Compound	Symmetry	System	Theory	Result	experiment
rhombohedral Cs2Mn3PbF12	R-3m, #166	-	PBE+U	lattice parameter a 7.880 angstrom; c 18.12 angstrom	-
wurtzite InN	P63mc	-	DFT (PBEsol)	lattice parameter a 3.532 angstrom; c 5.707 angstrom; density ρ 6.940 g cm⁻³; average nearest-neighbour interatomic distance 2.153 angstrom; smallest first-neighbour distance of nitrogen 2.153 angstrom; d_max from N to its first coordination shell 2.162 angstrom	a = 3.54, c = 5.705 Å (hexagonal), density = 6.88 g/cm³ (hexagonal, 298 K)
orthorhombic MgZrO3	Amm2, #38	-	DFT (LDA)	lattice parameter a 3.850 angstrom; b 5.615 angstrom; c 6.348 angstrom; density ρ 3.958 g cm⁻³; average nearest-neighbour interatomic distance 1.942 angstrom	-
monoclinic ordered Ta1.5Nb0.5O5	Cm, #8	+1.5% (100) biaxial strain	DFT (PBEsol)	lattice parameter a 7.640 angstrom; b 7.840 angstrom; c 6.892 angstrom; density ρ 6.729 g cm⁻³; average nearest-neighbour interatomic distance 1.937 angstrom; smallest first-neighbour distance of niobium 1.883 angstrom	-